NbRuNiAl [F-43m]; DFT (r2SCAN); N(E) within ~0.2 eV of E_F 0.927 states/eV per atom; mean carrier speed at the Fermi energy 2.958 10⁵ m/s
(001) PtNiZn₃ surface [C2/c], 8.6 Å film; hybrid DFT (HSE06); N(E) within ~0.2 eV of E_F 0.293 states/eV per atom
(001) MgCo₄Ge₆ surface [I4̄2m], 12.9 Å film; DFT (LDA); N(E) within ~0.2 eV of E_F 0.409 states/eV per atom
(100) Hf₃In₄ surface [P4/mbm], 15.2 Å film; hybrid DFT (HSE06); N(E) within ~0.2 eV of E_F 0.723 states/eV per atom
Y2CoAl4Ge2 [I4/mmm], (001) surface, 9.7 Å film; DFT-PBEsol; N(E) within ~0.2 eV of E_F 0.618 states/eV per atom
YbCuBi [P63mc], (10-10) surface, 7.9 Å film; DFT (r2SCAN) (remark: doubtful); N(E) within ~0.2 eV of E_F 2.216 states/eV per atom
(110) VPd₂Au₂ surface [I4/mmm], 3.9 Å film; DFT-PBEsol; N(E) within ~0.2 eV of E_F 0.980 states/eV per atom
Y2SnC [P63/mmc], (11-20) surface, 9.0 Å film; r²SCAN+SOC; N(E) within ~0.2 eV of E_F 0.326 states/eV per atom
LaRhGa, (101̄0)-oriented film, about 12 Å thick (on the ordered crystal's own axes), with Zr for the outermost La; DFT (r2SCAN); N(E) within ~0.2 eV of E_F 0.597 states/eV per atom
HfZr₂N [Immm]; DFT-PBEsol; N(E) within ~0.2 eV of E_F 0.577 states/eV per atom; mean carrier speed at the Fermi energy 3.698 10⁵ m/s
LaRhPdSi₂ [I4̄m2]; hybrid DFT (HSE06); N(E) within ~0.2 eV of E_F 0.565 states/eV per atom
La₆ZnBi₂ [P6̄2m]; DFT (LDA); N(E) within ~0.2 eV of E_F 1.480 states/eV per atom
YPdGe2 [P21/m]; r²SCAN+D3(BJ)-ATM; N(E) within ~0.2 eV of E_F 0.303 states/eV per atom
Pt₄Cu [I4/m]; DFT (LDA); N(E) within ~0.2 eV of E_F 1.299 states/eV per atom
La₂RuPd [Fm3̄m]; mBEEF; N(E) within ~0.2 eV of E_F 0.541 states/eV per atom; mean carrier speed at the Fermi energy 4.132 10⁵ m/s
(112̄0) ZrCo₂P₂ surface [P3̄m1], 3.6 Å film; hybrid DFT (HSE06); N(E) within ~0.2 eV of E_F 0.480 states/eV per atom
YRuSi [P4/nmm]; OFR2; N(E) within ~0.2 eV of E_F 0.632 states/eV per atom
La4Pd2Sn5 [C2/m], (110) surface, 12.9 Å film; r²SCAN+SOC; N(E) within ~0.2 eV of E_F 0.622 states/eV per atom
(110) Sc₃Zr surface [P4/mmm], 11.3 Å film; DFT (r2SCAN); N(E) within ~0.2 eV of E_F 1.696 states/eV per atom
(110) Mg₃La₄Ge surface [P4/mmm], 13.9 Å film; HSE12s; N(E) within ~0.2 eV of E_F 0.773 states/eV per atom
(112̄0) La₂IrAg surface [R3̄m], 4.2 Å film; vdW-DF-cx; N(E) within ~0.2 eV of E_F 0.638 states/eV per atom
SrPdZnSn₂, (100)-oriented film, about 9 Å thick (on the ordered crystal's own axes); hybrid DFT (HSE06) (remark: doubtful); N(E) within ~0.2 eV of E_F 0.421 states/eV per atom
Au₂Cu₃Al₂, (001)-oriented film, about 13 Å thick (on the ordered crystal's own axes), with Ga for the outermost Al; DFT (r2SCAN); N(E) within ~0.2 eV of E_F 0.369 states/eV per atom
(112̄0) Ag₃Cu surface [P6̄m2], 7.0 Å film; r²SCAN+D4 (remark: doubtful: the cells may differ in a second way, such as a distortion that only some of them made, so their differences needn't come from the stated change); N(E) within ~0.2 eV of E_F 0.295 states/eV per atom
(110) fcc RuH surface, 5.6 Å film; DFT (LDA); N(E) within ~0.2 eV of E_F 0.760 states/eV per atom
MnCoPt₂Ni₂ [P2/m]; PBEsol+SOC; N(E) within ~0.2 eV of E_F 1.166 states/eV per atom; maximum spin magnetic moment on a single atom 3.382 μB; largest single-atom μ_orb (magnitude) 0.065 μB
TaRh₂ [Cmmm]; MVS; N(E) within ~0.2 eV of E_F 0.454 states/eV per atom
ZrTiSb2 [P21], (001) surface, 11.0 Å film; DFT (LDA); N(E) within ~0.2 eV of E_F 0.688 states/eV per atom
(010) PtPd₅ surface [C2/m], 4.1 Å film; DFT-PBEsol; N(E) within ~0.2 eV of E_F 2.727 states/eV per atom
VCr [Imma], (110) surface, 3.5 Å film; DFT (LDA) (remark: doubtful); N(E) within ~0.2 eV of E_F 1.441 states/eV per atom
(010) ScZr₅Rh₆ surface [Cmmm], 13.8 Å film; HSEsol; N(E) within ~0.2 eV of E_F 0.470 states/eV per atom
(110) Mg₃Zn₂Sn surface [P4/mmm], 4.7 Å film; hybrid DFT (HSE06) (remark: doubtful); N(E) within ~0.2 eV of E_F 0.248 states/eV per atom